Computed values

Crystal & Symmetry & Case & Functional & Result \\
\hline
SrCaZrPbO6 & R3 & -1.6% uniaxial strain along [1-100] & r²SCAN & static dielectric constant κ 20.7 \\
ordered GaP$_{0.4}$Sb$_{0.6}$ & R3m, no. 160 & - & GGA-PBEsol & elastic stiffness c44 32.10 GPa; Voigt-Reuss-Hill Poisson ratio ν$_{VRH}$ 0.249; H$_{V}$ (empirical estimate) 5.498 GPa; aggregate compressional wave velocity V$_{P}$ 4.603 km s⁻¹; transverse acoustic velocity v$_{T}$ in polycrystalline form 2.661 km s⁻¹; Debye characteristic temperature from elastic data 300.6 K \\
Al$_{2}$Zn$_{3}$S$_{5}$Se & R3, no. 146 & (0001) in-plane biaxial strain of -1% & RS-DDH & calculated direct gap E$_{g}$,dir 3.871 eV \\
MoSnY$_{2}$O$_{8}$ & I$\bar{4}$, no. 82 & - & HSE & calculated direct gap E$_{g}$,dir 4.194 eV \\